{"formula": "C₆H₄Cu₂N₄S₂", "sg": "#14", "xc": "r2SCAN+rVV10", "hole band mass in a direction inclined at 8° to [100] [m₀]": 0.97, "mh at 8° to the (001) plane normal [m₀]": 2.5, "effective mass of holes in the b direction [m₀]": 8.4}
{"formula": "Zn₃AuPt₂Y₃", "sg": "#189", "xc": "r²SCAN", "reflectivity (450 nm) [%]": 50, "reflectivity (550 nm) [%]": 53, "reflectivity (633 nm) [%]": 45, "reflectivity (650 nm) [%]": 49}
{"formula": "ZnIn2Ga", "sg": "R3m", "xc": "r²SCAN", "n(Zn 3d) per atom summed over filled states": 9.9, "occupied Zn 3d band centre relative to EF [eV]": -7.79, "n(In 5s) per atom summed over filled states": 1.3, "occupied In 5s band centre relative to EF [eV]": -4.80, "n(In 5p) per atom summed over filled states": 1.8, "occupied In 5p band centre relative to EF [eV]": -3.63}
{"formula": "CuLaCsF₆", "sg": "#74", "xc": "r2SCAN+U", "nearest-neighbour Cu–F distance [angstrom]": 1.94, "nearest-neighbour La–F distance [angstrom]": 2.36, "nearest-neighbour Cs–F distance [angstrom]": 2.97}
{"formula": "SnCuY₂", "sg": "#38", "xc": "r²SCAN", "Fermi-level density of states [per eV per atom]": 0.52}
{"formula": "Mn₂Li₃Cl₈", "sg": "#12", "xc": "HSE06", "calculated bandgap [eV]": 0.00}
{"formula": "MgNi3Al9", "sg": "C2/m", "xc": "r²SCAN", "L* value": 85, "CIELAB a*": 0.00, "b*": 0.00, "C* value in CIELAB color space": 0.00}
{"formula": "C₂HCl₅", "sg": "#14", "xc": "r2SCAN+rVV10", "effective mass of electrons [m₀]": 2.80}